{"formula": "Ga-Zn-O in the amorphous phase (Ga:Zn at. ratio 1:1)", "case": "Zn atom (bonded to 4 O at 1.95 to 2.01 Å) (the higher in coupling of 2 such), sample 4, generated by quenching, no defect introduced", "xc": "HSE06 on r2SCAN geometries", "remark": "such values missed their lab check; a learned potential made the glass", "⁶⁷Zn C_Q [MHz]": 19.5}
{"formula": "In-Zn-O in the amorphous phase (In:Zn at. ratio 2:1)", "case": "Zn atom (bonded to 4 O at 1.87 to 2.14 Å), sample 3, generated by quenching, no defect introduced", "xc": "HSE06 on r2SCAN geometries", "remark": "such values missed their lab check; a learned potential made the glass", "⁶⁷Zn C_Q [MHz]": 28.5}
{"formula": "In-Zn-O in the amorphous phase (In:Zn at. ratio 1:2)", "case": "Zn atom (bonded to 4 O; 3.83 Å from the defect) at an O vacancy holding two H (charge 0; as two H on metals; the missing O was bonded to 2 In and 2 Zn; nearest metals In at 2.1 Å, Zn at 2.2 Å, Zn at 2.4 Å, In at 2.8 Å and Zn at 3.0 Å)", "xc": "LAK on r2SCAN geometries", "remark": "such values missed their lab check; a learned potential made the glass; includes a lasting rearrangement of the glass", "⁶⁷Zn C_Q [MHz]": -16.2}
{"formula": "a-In–Ga–Zn–O with cation ratio In:Ga:Zn = 1:2:1", "case": "Zn atom (bonded to 4 O at 1.93 to 2.03 Å), sample 7, generated by quenching, no defect introduced", "xc": "HSE06 on r2SCAN geometries", "remark": "such values missed their lab check; a learned potential made the glass", "⁶⁷Zn C_Q [MHz]": 17.5}
{"formula": "a-In–Ga–Zn–O with cation ratio In:Ga:Zn = 1:3:6", "case": "Zn atom (bonded to 4 O; 2.66 Å from the defect) at an O vacancy holding two H (charge +2; as one H on metal and a hydroxyl; the missing O was bonded to 4 Zn; nearest metals Zn at 1.8 Å, Zn at 2.1 Å, Zn at 2.7 Å, Zn at 2.9 Å and Ga at 3.5 Å)", "xc": "HSE06 on r2SCAN geometries", "remark": "such values missed their lab check; a learned potential made the glass", "⁶⁷Zn C_Q [MHz]": 17.4}
{"formula": "a-In–Ga–Zn–O with cation ratio In:Ga:Zn = 5:1:6", "case": "Zn atom (bonded to 4 O at 1.91 to 2.15 Å), sample 6, generated by quenching, no defect introduced", "xc": "r²SCAN", "remark": "such values missed their lab check; a learned potential made the glass", "⁶⁷Zn C_Q [MHz]": 26.8, "asymmetry η_Q of the quadrupole coupling tensor": 0.28}
{"formula": "amorphous In-Zn oxide (In:Zn = 1:3)", "case": "Zn atom (bonded to 3 O; to 4 O without the defect; 2.61 Å from the defect) at an O vacancy holding one H (charge +1; as H on metal; the missing O was bonded to 3 In and 1 Zn; nearest metals In at 2.0 Å, In at 2.3 Å, Zn at 2.6 Å, In at 2.7 Å and In at 3.6 Å)", "xc": "LAK on r2SCAN geometries", "remark": "such values missed their lab check; a learned potential made the glass", "⁶⁷Zn C_Q [MHz]": 38.5}
{"formula": "a-In–Ga–Zn–O with cation ratio In:Ga:Zn = 2:3:1", "case": "Zn atom (bonded to 4 O; 2.84 Å from the defect) at interstitial H (charge -1; as a hydroxyl; nearest metals Ga at 2.4 Å, Ga at 2.8 Å, Zn at 2.8 Å, In at 2.9 Å and In at 3.1 Å)", "xc": "HSE06 on r2SCAN geometries", "remark": "such values missed their lab check; a learned potential made the glass; it may ionize in a larger cell; metals trap two of the electrons, and in HSE06 such forms are almost never as stable as charge +1; includes a lasting rearrangement of the glass", "⁶⁷Zn C_Q [MHz]": 18.2}
{"formula": "Ga-Zn-O in the amorphous phase (Ga:Zn at. ratio 1:2)", "case": "Zn atom (bonded to 5 O; 3.90 Å from the defect) at an O vacancy holding one H (charge +1; as H on metal; the missing O was bonded to 1 Ga and 3 Zn; nearest metals Ga at 1.7 Å, Zn at 2.2 Å, Zn at 2.3 Å, Zn at 2.6 Å and Zn at 3.4 Å)", "xc": "HSE06 on r2SCAN geometries", "remark": "such values missed their lab check; a learned potential made the glass", "⁶⁷Zn C_Q [MHz]": -24.2}
{"formula": "amorphous In-Zn oxide (In:Zn = 1:5)", "case": "Zn atom (bonded to 5 O; to 4 O without the defect; 3.75 Å from the defect) at interstitial H (charge -1; as H on metal; nearest metals Zn at 1.7 Å, Zn at 1.7 Å, Zn at 1.7 Å, Zn at 3.3 Å and Zn at 3.4 Å)", "xc": "r²SCAN", "remark": "such values missed their lab check; a learned potential made the glass; usually not the lowest form at this charge", "⁶⁷Zn C_Q [MHz]": 18.9, "asymmetry η_Q of the quadrupole coupling tensor": 0.86}
{"formula": "a-In–Ga–Zn–O with cation ratio In:Ga:Zn = 3:1:1", "case": "Zn atom (bonded to 4 O; 2.77 Å from the defect) at an O vacancy with one H 4.0 Å away (charge -1; as H on metal; the missing O was bonded to 2 In and 2 Zn; the metals nearest to the vacant site are Ga at 1.6 Å, In at 1.6 Å, Zn at 2.1 Å, Ga at 3.2 Å and Zn at 3.4 Å)", "xc": "r²SCAN", "remark": "such values missed their lab check; a learned potential made the glass; it may ionize in a larger cell; metals trap two of the electrons, and in HSE06 such forms are almost never as stable as charge +1", "⁶⁷Zn C_Q [MHz]": 31.0, "asymmetry η_Q of the quadrupole coupling tensor": 0.87}
{"formula": "Ga-Zn-O in the amorphous phase (Ga:Zn at. ratio 1:5)", "case": "Zn atom (bonded to 4 O; 2.35 Å from the defect) at interstitial H (charge -1; as a hydroxyl; nearest metals Zn at 2.3 Å, Zn at 2.5 Å, Zn at 2.8 Å, Zn at 3.0 Å and Zn at 3.4 Å)", "xc": "r²SCAN", "remark": "such values missed their lab check; a learned potential made the glass; metals trap two of the electrons, and in HSE06 such forms are almost never as stable as charge +1; includes a lasting rearrangement of the glass", "⁶⁷Zn C_Q [MHz]": 31.7, "asymmetry η_Q of the quadrupole coupling tensor": 0.70}
{"formula": "Ga-Zn-O in the amorphous phase (Ga:Zn at. ratio 2:1)", "case": "Zn atom (bonded to 4 O; 2.05 Å from the defect) at an O vacancy (charge +2; the missing O was bonded to 2 Ga and 1 Zn; nearest metals Ga at 1.9 Å, Ga at 2.0 Å, Zn at 2.0 Å, Zn at 3.2 Å and Ga at 3.3 Å)", "xc": "LAK on r2SCAN geometries", "remark": "such values missed their lab check; a learned potential made the glass; includes a lasting rearrangement of the glass", "⁶⁷Zn C_Q [MHz]": 22.2}
{"formula": "amorphous In-Ga-Zn oxide (In:Ga:Zn = 5:1:3)", "case": "Zn atom (bonded to 3 O and 1 H; to 4 O without the defect; 1.73 Å from the defect) at an O vacancy holding one H (charge +1; as H on metal; the missing O was bonded to 2 In and 2 Zn; nearest metals Zn at 1.9 Å, Zn at 2.0 Å, In at 2.2 Å, In at 2.4 Å and Ga at 3.3 Å)", "xc": "r²SCAN", "remark": "such values missed their lab check; a learned potential made the glass", "⁶⁷Zn C_Q [MHz]": 19.7, "asymmetry η_Q of the quadrupole coupling tensor": 0.68}
{"formula": "InGaZnO4 (amorphous)", "case": "Zn atom (with a share of the trapped electrons; neighbours O at 1.92, 1.99 and 2.04 Å; nearest metal Zn at 2.47 Å; 1.81 Å from the defect) at an O vacancy with one H 2.7 Å away (charge -1; as H on metal; the missing O was bonded to 1 In and 2 Zn; the metals nearest to the vacant site are Zn at 1.2 Å, Zn at 1.8 Å, In at 2.3 Å, Ga at 2.9 Å and Ga at 2.9 Å)", "xc": "r²SCAN", "remark": "such values missed their lab check; a learned potential made the glass; metals trap two of the electrons, and in HSE06 such forms are almost never as stable as charge +1", "⁶⁷Zn C_Q [MHz]": -14.1, "asymmetry η_Q of the quadrupole coupling tensor": 0.46}
{"formula": "a-In–Ga–Zn–O with cation ratio In:Ga:Zn = 1:1:4", "case": "Zn atom (bonded to 4 O at 1.94 to 2.10 Å), sample 5, generated by quenching, no defect introduced", "xc": "HSE06 on r2SCAN geometries", "remark": "such values missed their lab check; a learned potential made the glass", "⁶⁷Zn C_Q [MHz]": 29.9}
{"formula": "a-In–Ga–Zn–O with cation ratio In:Ga:Zn = 3:2:1", "case": "Zn atom (bonded to 4 O; 3.49 Å from the defect) at interstitial H (charge +1; as a hydroxyl; nearest metals Ga at 2.4 Å, Zn at 2.5 Å, Ga at 2.8 Å, Zn at 2.9 Å and Ga at 3.1 Å)", "xc": "LAK on r2SCAN geometries", "remark": "such values missed their lab check; a learned potential made the glass", "⁶⁷Zn C_Q [MHz]": -19.5}
{"formula": "amorphous In-Ga-Zn oxide (In:Ga:Zn = 2:1:3)", "case": "Zn atom (bonded to 4 O; 3.82 Å from the defect) (the higher in coupling of 2 such) at interstitial H (charge +1; as a hydroxyl; nearest metals Ga at 2.4 Å, In at 2.5 Å, Zn at 2.6 Å, Zn at 2.7 Å and In at 3.2 Å)", "xc": "LAK on r2SCAN geometries", "remark": "such values missed their lab check; a learned potential made the glass; includes a lasting rearrangement of the glass", "⁶⁷Zn C_Q [MHz]": 33.2}
{"formula": "amorphous In-Zn oxide (In:Zn = 5:1)", "case": "Zn atom (bonded to 5 O at 2.01 to 2.35 Å), defect-free, quenched sample 4", "xc": "HSE06 on r2SCAN geometries", "remark": "such values missed their lab check; a learned potential made the glass", "⁶⁷Zn C_Q [MHz]": 28.0}
{"formula": "amorphous In-Zn oxide (In:Zn = 1:1)", "case": "Zn atom (bonded to 4 O at 1.90 to 2.02 Å), defect-free, quenched sample 7", "xc": "r²SCAN", "remark": "such values missed their lab check; a learned potential made the glass", "⁶⁷Zn C_Q [MHz]": 14.5, "asymmetry η_Q of the quadrupole coupling tensor": 0.71}
{"formula": "a-In–Ga–Zn–O with cation ratio In:Ga:Zn = 1:1:2", "case": "Zn atom (bonded to 4 O; 3.28 Å from the defect) at an O vacancy holding one H (charge +1; as H on metal; the missing O was bonded to 1 Ga and 3 Zn; nearest metals Zn at 1.8 Å, Zn at 1.8 Å, Zn at 2.2 Å, Ga at 2.7 Å and Zn at 3.3 Å)", "xc": "LAK on r2SCAN geometries", "remark": "such values missed their lab check; a learned potential made the glass", "⁶⁷Zn C_Q [MHz]": -22.6}